Simulation summary

wurtzite-structure Al0.67Sc0.33N with 12.5% of its cation sites occupied by B, unstressed single-domain crystal, disorder represented by a single Al26Sc16B6N48 quasirandom cell
functional: r²SCAN+rVV10
frozen-ion piezoelectric constant e33: -0.41 C m⁻²
e33 (internal-strain contribution): 2.79 C m⁻²
clamped-ion elastic constant C33: 371 GPa

A15 Mo3Sn (space group Pm-3n), cell and coordinates from the r²SCAN meta-GGA
functional: HSE06
G/A (ballistic) across (001): 0.761 ×10¹⁵ S/m²
G/A (ballistic) across (110): 0.749 ×10¹⁵ S/m²
G/A (ballistic) across (111): 0.754 ×10¹⁵ S/m²

asymmetric 35.4° grain boundary (1 -4 1)/(-11 -4 5) (Σ27) in CsCl-type OsAl
functional: PBEsol
remark: not checked against measurements
grain boundary energy per unit area: 1.71 J m⁻²

H-terminated Si(100)-(2×1) (one H per dimer atom), Ge atom (in Cl3Ge; bonded to 3 Cl, and to Si of the surface) of reacted GeCl4 (split into Cl3Ge (on Si) and Cl (on Si)), θ = 0.85 nm⁻²
functional: PBEsol ΔSCF on r²SCAN+rVV10 geometries
remark: not checked against measurements; a 3p hole stands in for the 3d one; other products may be lower
ΔBE(Ge 3d5/2) vs. gas-phase GeCl4 (reference Ge bonded to 4 Cl): -3.39 eV

α-quartz silicon dioxide (space group P3221), Cu_{i}, net magnetization 1 μB (q = 0), 0 μB (q = -1), metastable geometry for q = -1
functional: HISS
remark: one charge is never the lowest (negative U); such values missed their lab check
FWHM at 0 K of the luminescence from hole capture by a centre of charge -1: 0.65 eV

clean RuAl(110), surface Al atom (bonded to 6 Ru and 4 Al, and to Hf of the adsorbate; 0.1 Å above the adsorbate-free surface's top heavy atom) beside intact adsorbed HfCp(NMe2)3, θ = 1.00 nm⁻²
functional: PBEsol ΔSCF on r²SCAN+rVV10 geometries
remark: its lab check passed, but had no case like this; partly dissociated, with a bond stretched by over 18%; at best metastable, as a reacted form is lower
Al 2p3/2 binding energy shift relative to the substrate peak: 0.46 eV

excess nitrogen atom in a-W2N, in one cell, at the highest saddle of the easiest endless path, with nearby atoms W 1.96, W 2.00, W 2.25, W 2.30, W 2.33 Å away
functional: r²SCAN
remark: a learned potential made the glass
N Bader charge: -1.54 e
est. partial vol. of N: 6.3 Å^3
maximum host-atom displacement (W atom): 0.42 Å

Cu in place of Si at the Σ = 5 (310) symmetric tilt grain boundary (tilt axis [001]) in fluorite NiSi2, 0.92 nm² per solute atom
functional: RPBE
remark: not checked against measurements; the fracture surfaces are metastable; the cut leaves faces that lie above the crystal's plain ones
Rice-Wang ΔW_sep per solute, most favorable free-surface site on either side of the fracture (< 0 embrittling): -0.31 eV

tetragonal (P42/nmc) ZrO2 with Ca on 6.25% of the cation sites and compensating vacancies on 3.12% of the O sites, stress-free, one quasi-random Zr30Ca2O62 cell
functional: r²SCAN
remark: not checked against measurements; the tetragonal cell is distorted, and is tetragonal only on average; the cell is held, and may deform if free
average high-frequency dielectric constant ε∞: 4.93

Ta (space group Im-3m), free-standing 1.52 nm diameter [100] nanowire, 33 atoms per repeat
functional: r²SCAN
fractional coordination loss 1 − ⟨Z⟩/Z_bulk of the ideal cut (neighbors within 3.44 Å): 19 %
fraction of undercoordinated atoms in the ideal bulk-cut structure: 61 %

amorphous indium gallium zinc oxide with an atomic ratio of In:Ga:Zn = 1:1:2, O atom (bonded to 2 In and 2 Zn; 3.16 Å from the defect) at an O vacancy (charge +2; the missing O was bonded to 1 In and 3 Zn; nearest metals Zn at 2.0 Å, Zn at 2.0 Å, Zn at 2.3 Å, In at 2.4 Å and In at 3.3 Å)
functional: r²SCAN
remark: not checked against measurements; a learned potential made the glass; includes a lasting rearrangement of the glass; without the cell's charged background, about 0.2 eV higher per unit of positive charge; with the core hole its sign may differ
initial-state contribution to the O 1s binding energy shift from the average over O atoms in the defect-free film: 0.00 eV
initial-state O 1s core-level binding energy shift relative to the same atom in the defect-free structure: -0.20 eV

α-TeO2 (space group P41212), Ga on Te's site
functional: r²SCAN
Bader charge of the Ga atom in charge state -1: 1.98 e
Bader charge of the Ga atom in charge state -3: 1.94 e

layer of adsorbed cyclopentadienyl (Cp) on the Si-terminated (110) surface of Mo3Si, periodic surface cell of 1.35 square nanometres
functional: RPBE//rev-vdW-DF2
remark: not checked against measurements
ΔEf per adsorbate at 0.7 nm^-2 vs. CH4(g) and H2(g), mean: 6.61 eV
ΔEf per adsorbate at 1.5 nm^-2 vs. CH4(g) and H2(g), mean: 6.63 eV
ΔEf per adsorbate at 2.2 nm^-2 vs. CH4(g) and H2(g), mean: 6.78 eV
ΔEf per adsorbate at 3.0 nm^-2 vs. CH4(g) and H2(g), mean: 6.79 eV
ΔEf per adsorbate at 3.7 nm^-2 vs. CH4(g) and H2(g), mean: 7.15 eV
ΔEf per adsorbate at 4.4 nm^-2 vs. CH4(g) and H2(g), mean: 7.44 eV

Rh (metallic rhodium) (space group Fm-3m), constant hydrostatic P = 8 GPa, tension ∥ [100], other σij relaxed, σ and ε referenced to the state under P alone
functional: r²SCAN
remark: run without spin, though a magnetic state lies lower at the highest stress
transverse strain perpendicular to the loading direction and to [010] at 1% tensile strain: -0.3 %
transverse strain perpendicular to the loading direction and to [010] at 2.5% tensile strain: -0.7 %
transverse strain perpendicular to the loading direction and to [010] at 5% tensile strain: -1.4 %
transverse strain perpendicular to the loading direction and to [010] at 7.5% tensile strain: -2.0 %
transverse strain perpendicular to the loading direction and to [010] at 10% tensile strain: -2.6 %

H-covered (0001) surface of GaN, reaction Mg(C5H5)2(g) + H* → MgC5H5* + C5H6(g) (exchange with a surface group; the molecule's C atom bonds to the surface group's H atom, and the rest of the molecule stays on the surface) at a surface Ga atom, three-quarters of the surface atoms H-terminated, A = 1.05 nm² per cell
functional: transition-state theory on rev-vdW-DF2//r²SCAN+rVV10
remark: not checked against measurements; crowded by its periodic images; other bonds change too; the products lie above the transition state
log10 of the rate coefficient in s⁻¹ for crossing the barrier out of the adsorbed state at 700 °C: 6.4
log10 of the rate coefficient in s⁻¹ for crossing the barrier out of the adsorbed state at 900 °C: 7.4
log10 of the rate coefficient in s⁻¹ for crossing the barrier out of the adsorbed state at 1100 °C: 8.2

the aqueous cleavage of the Si-H bond of SiHF2-H by HF, 3 further explicit waters, etchant at 1 mol/L, associative path
functional: ωB97M-V/C-PCM//B3LYP-D4
remark: this method missed its lab check; the change with temperature is unreliable
lg(k/s⁻¹) per bond from Eyring theory at 80 °C and c(etchant) = 1 mol/L: 2.6

gaseous IrF2Cl⁻, doublet, anion of: chlorodifluoroiridium
functional: ωB97X-D3(BJ)
remark: a ground state's spin is unsure
Ir(center)–F(ligand) distance: 1.940 Å
Ir–Cl interatomic distance: 2.247 Å
bond angle ∠(Cl–Ir–F): 94 °
F–Ir–F valence angle: 172 °

electron-induced dipolar dissociation of gaseous TiH2F into F⁻ and rearranged TiH2⁺
functional: ωB97M-V//ωB97X-D3(BJ)
remark: not checked against measurements; unsure, as CCSD(T) disagrees; an electronic state is unsure
0 K thermochemical limit for the reaction: 9.82 eV

gaseous RhCp(PF3)⁺, doublet, cation of: (cyclopentadienyl)(trifluorophosphine)rhodium
functional: ωB97X-D3(BJ)
shortest center-to-ligand Rh-C distance: 2.142 Å
longest center-to-ligand Rh–C distance: 2.255 Å
Rh–P interatomic distance: 2.234 Å
angle between the Rh–Cp centroid vector and the Rh–P bond: 127 °

gas-phase dissociation B(tBu)Cl2⁻ → B(tBu)Cl⁻ + Cl
functional: ωB97M-V//ωB97X-D3(BJ)
remark: not checked against measurements
dissociation energy at 0 K: 4.64 eV

C (carbon) (space group Fd-3m), fully relaxed (001)[100] shear deformation
functional: r²SCAN
remark: past the first instability in r2SCAN
effective elastic constant of the slowest sound wave at shear strain γ = 31.5%: -288.6 GPa

low-density a-InGaZnO4 (ρ = 5.53 g/cm³), Zn atom (bonded to 4 O; 2.90 Å from the defect) at an O vacancy (charge +2; the missing O was bonded to 1 In and 2 Ga; nearest metals In at 2.3 Å, Ga at 2.5 Å, Zn at 2.9 Å, Ga at 3.1 Å and Ga at 3.5 Å)
functional: r²SCAN
remark: such values missed their lab check; a learned potential made the glass
⁶⁷Zn C_Q: -10.9 MHz
asymmetry parameter of the nuclear quadrupole interaction: 0.35

bare NiAl(110), I atom (bonded to 2 Ni and Al of the surface; one of 3 alike) of reacted SiI4 (split into Si (on Al and Ni) and 4 × I (on Al and Ni)), coverage 1.08 per nm²
functional: PBEsol ΔSCF on r²SCAN+rVV10 geometries
remark: its lab check passed, but had no case like this; other products may be lower
I 3d5/2 core-level binding energy relative to EF (calibrated against one experimental peak): 619.95 eV

Ir on W's site in amorphous Ni55W45, mean over sites
functional: RPBE on r²SCAN geometries
remark: not checked against measurements; a learned potential made the glass; only 1 site gave a value
E_f of the substitutional defect relative to bulk Ir and bulk W: -0.28 eV